Calculated properties

| Formula | Symmetry | Case | Method | Remark | ¹⁷O isotropic hyperfine coupling constant [MHz] | Anisotropic part b of the ¹⁷O hyperfine interaction (A∥ = a_iso + 2b) [MHz] | Nuclear quadrupole coupling constant of ¹⁷O [MHz] | Spin density integrated over the atom's Voronoi cell [electrons] |
|---|---|---|---|---|---|---|---|---|
| α-quartz silicon dioxide | #154 | C–P defect pair (C_Si–P_Si), charge 0, spin 1/2, about C1 symmetry, nucleus: O with 1 C at 1.37 Å and 1 Si at 1.63 Å, 1.37 Å from the atom with the most spin | DD-PBE0 on HSE06 geometries | this charge is never the stable one | -17.5 | -18.2 | -9.41 | 0.092 |